With r²SCAN, we obtain for the S interstitial in Ni3Si2 in Cmcm a volume occupied by a single inserted S atom of 16.6 Å3 and a S-induced change in net cell magnetic moment (one atom added) of 0.00 Bohr magnetons.